Simulation summary

At the optB86b-vdW level, a 2D form of MoS4Ta (isotropic in-plane strain of +1.6%) shows a work function of 6.1 eV.
According to DFT-PBEsol, MoW5 in Cmmm (at p = 3 GPa) has a V/N of 16 Å3/atom.